First-principles data

## bare Ru(0001) slab, C atom (bonded to 3 H and C; one of 3 alike) of intact adsorbed NEt3, θ = 0.99 nm⁻²
PBEsol ΔSCF on r2SCAN+rVV10 geometries results
remark: its lab check passed, but had no case like this; the hole is probably overscreened in this small cell; a charge-transfer final state, so the main line may lie higher
core-level C 1s binding energy (from the Fermi level, calibrated to one measured line): 285.47 eV

## dried amorphous SiO2, with strained, exposed Si and 1.4 free OH per nm², C atom (bonded to 2 H, O and C) of intact adsorbed SiMe3(OEt), coverage 0.69 per nm²
PBEsol ΔSCF on r2SCAN+rVV10 geometries results
remark: its lab check passed, but had no case like this; one small patch, and a learned potential made the glass; the surface is metastable, as it has a lower form
core-level C 1s binding energy (from the vacuum level of the adsorbate-free surface, calibrated to one measured line): 292.86 eV